Computed values

r2SCAN predicts that a (010)-oriented orthorhombic NiCuSbS3 surface (space group P212121, no. 19) (film 7.4 angstroms in thickness) (remark: doubtful: the gap is so narrow that the bands may be crossed or inverted) has a computed band gap of 0.14 eV.
MGGAC gives cubic AlLiKCsH6 (space group F-43m, no. 216) a computed band gap of 3.41 eV.
HISS predicts that the (010) surface of Mg3ZnO4 (space group Cm) (8.2 Å film) has a computed band gap of 5.00 eV.
r2SCAN+rVV10 predicts that orthorhombic Lu6PS4 (space group Cmcm, no. 63) has a computed band gap of 0.00 eV.
HSE06 predicts that a film, in (010) orientation, of Fe2PVO7 (approximately 8 Å in thickness, {11-20}-oriented with respect to the parent hexagonal axes) has a computed band gap of 1.79 eV.
HSE06 gives a (110)-oriented cubic lead polonide surface (space group Fm-3m, no. 225) (film 11.6 angstroms in thickness) a computed band gap of 0.39 eV.
r2SCAN+D3(BJ) gives SrAuZn (space group Pnma) a computed band gap of 0.00 eV.
HSE06 gives the (001) surface of TiNb2Si6 (space group C222) (13.1 Å film) a computed band gap of 0.00 eV.